Computed values

According to rev-vdW-DF2, the reaction Al(N(CH3)2)3* → Al(N(CH3)2)2* + N(CH3)2* on Al-terminated Al3Ti(110) (remark: the saddle has no imaginary mode on a rigid slab; the barrier may be too low, as DFT didn't follow the whole path) has a stretched Al-N bond length in the TS geometry (bond breaking) of 3.37 Å and a ZPE correction to Ea,fwd of -0.03 eV.

According to r2SCAN meta-GGA, 4H-SiC (P63mc) with Ga on 6.25% of the Si sites (3.0×10²¹ cm⁻³) (periodic array of neutral dopants, site beside 4 C (hexagonal), at the undoped r2SCAN lattice, site symmetry 3m, no spin-orbit coupling) (remark: not checked against measurements; another form is close in energy, and other methods may prefer it; its carriers are neither clearly free nor bound) has a band velocity relative to the undoped band's (corrected for the array's band folding, valence band, at the level that one hole per dopant would reach) of 0.87, a retained unfolding weight (valence band, at the level for 1 hole per dopant) of 58 %, a share of the band on Ga (valence band, at the level that one hole per dopant would reach) of 13 % and a share of the band on the replaced atom before doping (valence band, at the level that one hole per dopant would reach) of 1.7 %.

At the CCSD(T)//ωB97X-D3(BJ) level, the gas-phase electron-impact dissociative ionization e + SiBr3 → SiBr2⁺ + Br + 2e (remark: not checked against measurements) shows a thermodynamic threshold (T = 0 K) of 11.37 eV.

According to r2SCAN+rVV10, a 5-layer stack of WSe2 in AbA BaB AbA BaB AbA stacking (sites lettered from the bottom, anions in capitals) (remark: not checked against measurements) has a conduction band minimum at 0.53 of the way along Γ–K relative to the top vacuum level of -3.854 eV, a CBM weight on layer 1 from the bottom of 8 %, a CBM weight on layer 2 from the bottom of 25 %, a CBM weight on layer 3 from the bottom of 33 %, a CBM weight on layer 4 from the bottom of 25 % and a CBM weight on layer 5 from the bottom of 8 %.

According to ωB97X-D3(BJ), gaseous OsI3⁺ (triplet, cation of: osmium triiodide) has a Hirshfeld charge on Os of 0.16 e, a net charge on each I atom from Hirshfeld population analysis of 0.28 e, a net Hirshfeld spin population at the Os site of 1.48 and a Hirshfeld spin on each I of 0.17.

According to DFT-LDA, polar orthorhombic (Pca21) Hf0.5Zr0.5O2 with In on 12.5% of the cation sites and Nb on 12.5% of the cation sites (stress-free, one quasi-random Hf12Zr12In4Nb4O64 cell, single domain, axis 1 the long one and 3 along the polarization as counted from fluorite) (remark: not checked against measurements) has a stiffness coefficient C44 of 86 GPa, a stiffness coefficient C55 of 87 GPa and a stiffness coefficient C66 of 125 GPa.

At the ωB97M-V/C-PCM//B3LYP-D4 level, the aqueous cleavage of the Si-O bond of Si(OH)2-O in the ring Si(OH)2O(SiH2O)4 (a cluster model of SiO2) by acid hydrolysis with H3O⁺ (3 further explicit waters, etchant at 1 mol/L, associative path) (remark: this method missed its lab check; probably too high, as the hydronium must stay beside the bond) shows a free energy of the pre-reaction complex with respect to the isolated reactants at 25 °C of 31.0 kJ mol⁻¹, a Gibbs free energy change at 25 °C from the separated reactants to transition state 1 (Si-O bond-forming step) of 81.0 kJ mol⁻¹, a free energy of intermediate 1 (adduct) at 25 °C with respect to the separated reactants of 84.6 kJ mol⁻¹, a G(TS2) − G(separated reactants) for H transfer at 25 °C of 91.8 kJ mol⁻¹, a free energy of intermediate 2 (an adduct) with respect to the isolated reactants at 25 °C of 83.9 kJ mol⁻¹ and a free-energy change from the separated reactants to the third transition state at 25 °C (breaking of the Si-O bond and transfer of 2 H) of 94.5 kJ mol⁻¹.

At the scalar-relativistic r2SCAN level, an isolated pair of neutral Ne and Ni atoms (lowest electronic state found, spin-unrestricted) shows a number of spin-up minus spin-down electrons with the atoms 0.15 Å apart of 0.00, a number of spin-up minus spin-down electrons with the atoms 0.2 Å apart of 0.00, a number of spin-up minus spin-down electrons with the atoms 0.25 Å apart of 0.00, a number of spin-up minus spin-down electrons with the atoms 0.3 Å apart of 2, a number of spin-up minus spin-down electrons with the atoms 0.35 Å apart of 0.00 and a number of spin-up minus spin-down electrons with the atoms 0.4 Å apart of 0.00.

At the PBE0-D3(BJ)//ωB97X-D3(BJ) level, gaseous SiMe(OEt)3 (name: triethoxy(methyl)silane) (remark: not checked against measurements) shows a vertical ionization potential of 9.42 eV and an adiabatic ionisation potential (AIP) of 8.99 eV.

According to r2SCAN meta-GGA, MnP-type NiSi with Cu substituted on Ni sites at the (110) twin boundary (substituting on the most open Ni site, one solute atom per 0.68 nm²) (remark: not checked against measurements) has a solute binding energy relative to a substitutional site in bulk NiSi, negative if bound of -0.27 eV.

At the RPBE level, C substituting for Si at the coincidence interface of Si-terminated CoSi2(111) with Ta-terminated WC-type TaN(0001) (one solute atom per 0.86 nm², matched at 7:12 surface cells, rotated by 10.9°, TaN strained by -2.2% and -2.2%) (remark: the same calculation in r2SCAN missed its lab check; an idealized interface, with no sites tried inside the TaN; the conductor would break within itself first) shows a change in ideal work of separation per segregant atom, Rice-Wang thermodynamic model, segregant on the CoSi2 fracture surface (negative if embrittling) of 1.42 eV.

At the G0W0@r2SCAN + r2SCAN relaxation energies level, interstitial iron (Fe_i) in corundum (Al2O3) (remark: a lower state may be missing; less sure for a partly filled d or f shell; an unsure finite-size correction; the host's gap may be too narrow; not converged with the cell's size; not checked against measurements) shows a trap level Et − Ev (+3/+2) of 2.83 eV.

At the DFT (PBEsol) level, the perovskite polymorph of SrTiO3 ((110) film clamped to the lattice of SrIrO3, space group Cc, pseudocubic axes a ≤ b) (remark: not checked against measurements; the cell is polar, so this may be a frozen ferroelectric's response; omits the quantum motion that keeps real SrTiO3 non-polar) shows an ionic dipole moment per unit volume from formal charges of 17.2 μC cm⁻².

According to rev-vdW-DF2, AlH2(CH2CHCH2) on the mixed aluminum/rhodium-terminated RhAl (110) surface (remark: this method missed its lab check on binding energies) has a harmonic Gibbs free energy of adsorption at 10 Pa and 200 °C of -1.99 eV, a harmonic Gibbs free energy of adsorption at 10 Pa and 300 °C of -1.74 eV and a harmonic Gibbs free energy of adsorption at 10 Pa and 400 °C of -1.49 eV.

According to rev-vdW-DF2, CH3NH on the mixed aluminum/scandium-terminated Al3Sc (111) surface (remark: this method missed its lab check) has a ΔEf (vs. CH4(g), NH3(g), H2(g)) of -0.01 eV.

According to HSE06 hybrid DFT, KAu5 (P6/mmm) (r2SCAN structure) has a ballistic conductance per unit area across the (0001) plane of 0.498 ×10¹⁵ S/m², a ballistic conductance per unit area across the (10-10) plane of 0.369 ×10¹⁵ S/m², a ballistic conductance per unit area across the (11-20) plane of 0.374 ×10¹⁵ S/m² and a ballistic conductance per unit area across the (10-11) plane of 0.477 ×10¹⁵ S/m².

At the optB88-vdW//r2SCAN+rVV10 level, the reaction O-H* + HfCp(NMe2)3 → O-Hf(C5H5)(NMe2)2* + HNMe2 (HfCp(NMe2)3 = (cyclopentadienyl)tris(dimethylamido)hafnium) at a full inhibitor layer of acetylacetone (enol) (bound by Hacac + OH* → C5H7O2* + H2O; 3.3 per nm²), less one molecule per cell, on a-HfO2 (6.7 OH/nm²) (1.19 nm² cell) (remark: not checked against measurements; a surface atom is drawn up, over an unknown barrier; an unconfirmed saddle; one patch of a glass that a learned potential made) shows an apparent activation energy relative to the separated reactants of 0.46 eV, an activation energy Ea referenced to the adsorbed state of 1.43 eV and a ΔE‡ shift of the TS level by the inhibitor (inhibited − uninhibited, best site on each) of 2.19 eV.

According to HSE06 on r2SCAN geometries, a Zn atom (neighbours O at 1.89, 1.95 and 1.96 Å; nearest metal Ga at 2.77 Å; 1.9 Å from the defect) at an O vacancy (charge +1; the missing O was bonded to 1 In, 1 Ga and 2 Zn; nearest metals Ga at 1.9 Å, Zn at 1.9 Å, In at 2.1 Å, Zn at 2.4 Å and In at 3.3 Å) in non-crystalline In–Ga–Zn oxide with [In]:[Ga]:[Zn] = 1:1:2 (remark: a learned potential made the glass; it may ionize in a larger cell; this form is never the stable one in HSE06) has an atomic s spin population ρs in the PAW sphere of 0.012 electrons, an atomic p spin population (PAW sphere) of 0.024 electrons and a local d spin magnetization in the PAW sphere of 0.016 electrons.

According to HISS, a dangling bond of C3≡Si• type near the SiO2/4H-SiC(11-20) interface (0.8 Å into the 4H-SiC from interface 1) (remark: one site in one model; the same calculation in HSE06 failed its lab check) has an Et − Ev (+1/0), 4H-SiC of 1.85 eV and an Et − Ev (0/-1), 4H-SiC of 3.33 eV.

According to rev-vdW-DF2, SiH2I/C49-TiSi2(021) (Si-terminated, a < c < b) (remark: this method missed its lab check) has a ΔEf (vs. SiH4(g), HI(g), H2(g)) of -1.76 eV.

According to optB88-vdW//r2SCAN+rVV10, the reaction [C2F3O2]* + Ru(EtCp)2 → EtCp* + [C2F3O2]Ru(EtCp) (Ru(EtCp)2 = bis(ethylcyclopentadienyl)ruthenium) at a full inhibitor layer of CF3COOH (bound by CF3COOH + NH2* → C2O2F3* + NH3; 3.4 per nm²) on amorphous Si3N4 with surface densities of 4.3 NH2 and 4.3 NH per nm² (1.16 nm² cell) (remark: not checked against measurements; a structure isn't fully relaxed; from a constrained structure, not a true saddle; its edge-sharing tetrahedra may be unusually reactive; one patch of a glass that a learned potential made; other bonds change too; the slab has a lower form) has an apparent activation energy relative to the separated reactants of 4.74 eV and an activation energy Ea referenced to the adsorbed state of 5.70 eV.

According to ωB97M-V/SMD//B3LYP-D4 with no outer waters, the aqueous conversion of [CrF2(OH)3(H2O)]²⁻ (octahedral, quartet) to [CrF2(OH)3]²⁻ (square pyramidal, quartet) (balanced by liquid water) (remark: not checked against measurements) has a standard ΔG at 25 °C of 17.1 kJ mol⁻¹.

According to r2SCAN+rVV10//rev-vdW-DF2, SiH2OC(CH3)(CHC(CH3)(O))* → acac* + SiH2* on Mo(110) (acac: acetylacetonate) (remark: the same calculation in rev-vdW-DF2 missed its lab check) has an activation barrier relative to the adsorbed reactant of 0.07 eV.

According to r2SCAN meta-GGA, an O atom (bonded to 1 In, 1 Ga and 2 Zn; 3.57 Å from the defect) at interstitial H (charge -1; as a hydroxyl; nearest metals Ga at 2.3 Å, Ga at 2.3 Å, Zn at 2.4 Å, Zn at 2.5 Å and In at 3.2 Å) in non-crystalline InGaZnO4 formed by cooling at 270 kelvin per picosecond (remark: not checked against measurements; a learned potential made the glass; metals trap two of the electrons, and in HSE06 such forms are almost never as stable as charge +1; includes a lasting rearrangement of the glass; without the cell's charged background, about 0.2 eV higher per unit of positive charge; with the core hole its sign may differ) has an initial-state chemical shift of the O 1s binding energy from its mean in the defect-free film of 0.06 eV and an initial-state O 1s core-level binding energy shift relative to the same atom in the defect-free structure of 0.11 eV.

At the LAK on r2SCAN geometries level, an O atom (bonded to 2 In and 2 Ga; 2.92 Å from the defect) at an O vacancy (charge 0; the missing O was bonded to 3 In and 1 Zn; nearest metals In at 1.9 Å, In at 2.2 Å, Zn at 2.3 Å, In at 2.3 Å and Zn at 3.2 Å) in amorphous In-Ga-Zn oxide (In:Ga:Zn = 4:2:3) (remark: such values missed their lab check; a learned potential made the glass; it may ionize in a larger cell) shows an oxygen-17 quadrupolar coupling C_Q of 2.25 MHz.

According to PBEsol on rescaled r2SCAN geometries, (111) cleavage through a layer of substitutional As on Al sites in Al (Fm-3m) (3.63 As per nm² or 1 per 4 primitive cells of the plane, neutral cell, cut between atomic planes 2.30 Å apart) (remark: the same calculation in r2SCAN missed its lab check) has a change in relaxed cleavage energy per arsenic atom (energy of segregation from the crystal to the cleaved surface, negative means embrittlement) of -0.58 eV and a relative change in relaxed W_sep vs. the pure crystal of -17.0 %.

According to rev-vdW-DF2, *CH2CH → *CH2C + *H on t-WSi2(112) (tetragonal phase, Si-terminated) (remark: not checked against measurements; the surface itself rearranges) has a reaction energy E_rxn, non-interacting separate adsorbates of -0.16 eV.

According to PBEsol on r2SCAN geometries, Fe on Al's site at the antiphase boundary on (110) in AlAs (F-43m) (after sliding sideways from the ideal structure, charge 0) (remark: not checked against measurements) has an E_seg at the site nearest the fault plane, negative for binding of -0.389 eV.

According to rev-vdW-DF2, the carbon-depositing step CHCC(C)CHCHC* → CHCCCHCHC* + C* on the (211) face of iridium (remark: a much lower path may exist) has a C–C distance at the transition state (breaking bond) of 2.07 Å, an imaginary frequency of the transition state (magnitude, rigid slab) of 401 cm-1, a net atomic Bader charges summed over the adsorbate in the transition state of -1.15 e and a ZPE correction to Ea,fwd of -0.09 eV.

At the PW6B95-D3(BJ)//ωB97X-D3(BJ) level, the pre-reaction complex for the gas-phase abstraction reaction AlH(CH3)2 + Cl → AlH(CH2)(CH3) + HCl (doublet) (remark: not checked against measurements) shows a ΔH(298 K) relative to separated reactants of -198.3 kJ mol⁻¹.

According to r2SCAN+rVV10, the reaction Cl* + H* → HCl(g) (recombinative desorption) at neighbouring atoms of two dimers in one row (Si-Cl and Si-H) on otherwise H-covered Si(001)-2×1, with one Ga atom in the nearest like top site that isn't bonded to the site (no H on Ga, 2.36 nm² cell) has a difference in zero-point energy between the separated products and the reactant state (products minus reactant) of -0.08 eV.

According to DD-RSH-CAM, a gallium dopant on a zirconium site (Ga_Zr) in monoclinic O2Zr (remark: this method missed its lab check) has a trap level Et − Ev (+1/-1) of 1.95 eV and a trap depth Ec − Et (+1/-1) of 4.33 eV.